Calculated properties

zinc-blende GaP [F-43m, cubic], Pt dopant on a Ga site (Pt_Ga), charge -2, spin 1/2, about Cs symmetry, nucleus: Ga with 4 P at 2.32 to 2.38 Å, 3.72 Å from the atom with the most spin, mean of 3 alike | DD-PBE0 on HSE06 geometries (remark: the isotropic part lacks core polarization) | gallium-69 contact hyperfine constant: 117 MHz | anisotropic part (A∥ − a_iso)/2 of the ⁶⁹Ga hyperfine interaction: 5.21 MHz
wurtzite GaN [P6_3mc, hexagonal], Ca-Fe pair (Ca_Ga–Fe_Ga), charge -1, spin 5/2, about Cs symmetry, nucleus: Ga with 4 N at 1.94 to 1.96 Å, 3.19 Å from the atom with the most spin, mean of 2 alike | DD-PBE0 on HSE06 geometries (remark: the isotropic part lacks core polarization) | gallium-69 contact hyperfine constant: 6.64 MHz | anisotropic part (A∥ − a_iso)/2 of the ⁶⁹Ga hyperfine interaction: 0.96 MHz
beta-Ga2O3 [C2/m, monoclinic], C interstitial defect (C_i), charge +1, spin 1/2, about C1 symmetry, nucleus: Ga with 6 O at 1.92 to 2.07 Å, 2.68 Å from the atom with the most spin | r²SCAN on HSE06 geometries (remark: this charge is never the stable one; the isotropic part lacks core polarization; in a test radical the isotropic part was over 25% off the all-electron value) | gallium-69 contact hyperfine constant: 223 MHz | anisotropic part (A∥ − a_iso)/2 of the ⁶⁹Ga hyperfine interaction: 5.77 MHz
w-AlN, Ga-Zn pair (Ga_Al–Zn_Al), charge +1, spin 1, about Cs symmetry, nucleus: Ga with 4 N at 1.92 to 1.98 Å, part of the defect, 4.93 Å from the atom with the most spin | r²SCAN on HSE06 geometries (remark: the isotropic part lacks core polarization; in a test radical the isotropic part was over 25% off the all-electron value) | gallium-69 contact hyperfine constant: -42.6 MHz | anisotropic part (A∥ − a_iso)/2 of the ⁶⁹Ga hyperfine interaction: 1.27 MHz
zinc-blende GaAs, O-S pair (O_As–S_As), charge +1, spin 1/2, about Cs symmetry, nucleus: Ga with 4 As at 2.45 Å, 4.08 Å from the atom with the most spin, mean of 2 alike | PBEsol on HSE06 geometries (remark: this charge is never the stable one; the isotropic part lacks core polarization) | gallium-69 contact hyperfine constant: 81.6 MHz | anisotropic part (A∥ − a_iso)/2 of the ⁶⁹Ga hyperfine interaction: 5.71 MHz
MgO [Fm-3m], Ga on Mg's site next to a vacancy of Mg, charge +2, spin 3/2, about C2v symmetry, nucleus: Ga with 6 O at 1.97 to 2.10 Å, part of the defect, 3.58 Å from the atom with the most spin | r²SCAN on HSE06 geometries (remark: the isotropic part lacks core polarization; in a test radical the isotropic part was over 25% off the all-electron value) | gallium-69 contact hyperfine constant: -4.43 MHz | anisotropic part (A∥ − a_iso)/2 of the ⁶⁹Ga hyperfine interaction: 0.19 MHz
alpha-Al2O3 [R-3c], Ga on Al's site next to a vacancy of O, charge -1, spin 1/2, about C1 symmetry, nucleus: Ga with 3 O at 1.99 to 2.21 Å, part of the defect and with the most spin | HSE (remark: the isotropic part lacks core polarization) | gallium-69 contact hyperfine constant: 620 MHz | anisotropic part (A∥ − a_iso)/2 of the ⁶⁹Ga hyperfine interaction: 114 MHz
rutile GeO2 [P4_2/mnm, tetragonal], Ga-Ga pair (Ga_Ge–Ga_Ge), charge 0, spin 1, about Cs symmetry, nucleus: Ga with 6 O at 1.89 to 2.06 Å, part of the defect, 2.06 Å from the atom with the most spin | HSE (remark: the isotropic part lacks core polarization) | gallium-69 contact hyperfine constant: -19.1 MHz | anisotropic part (A∥ − a_iso)/2 of the ⁶⁹Ga hyperfine interaction: 0.18 MHz
InGaZnO4 (indium gallium zinc oxide) [P2/m, monoclinic], Rh dopant on a Ga site (Rh_Ga), Ga and Zn ordered in rows, charge -1, spin 1/2, about Cs symmetry, nucleus: Ga with 5 O at 1.92 to 1.98 Å, 3.1 Å from the atom with the most spin | DD-PBE0 on HSE06 geometries (remark: the isotropic part lacks core polarization) | gallium-69 contact hyperfine constant: -12.7 MHz | anisotropic part (A∥ − a_iso)/2 of the ⁶⁹Ga hyperfine interaction: 0.40 MHz